Calculated properties

- tetragonal Ga2GeSe (space group I-42d, tetragonal): r2SCAN atomic volume 23.8 Å³/atom
- tetragonal Pt2VAl (space group P4/mmm, tetragonal): r2SCAN lightness (L*) 79, CIE a* -2, color parameter b* -1, C* 2